4H-carborundum, point defect Zn(Si), at a hexagonal (h) Si lattice site, total spin moment 1 μB in the -1 charge state and 0 μB in the -2 charge state by HSE (remark: such values missed their lab check) → Franck–Condon relaxation energy in charge state -1 after a vertical transition from charge state -2 0.34 eV, Huang–Rhys factor in charge state -1, starting from the geometry of charge state -2 6.2, ħω_eff, charge state q = -1, along the -1/-2 configuration coordinate 45 meV, Franck–Condon relaxation energy in charge state -2 after a vertical transition from charge state -1 0.41 eV, Huang–Rhys factor in charge state -2, starting from the geometry of charge state -1 6.7, ħω_eff, charge state q = -2, along the -1/-2 configuration coordinate 53 meV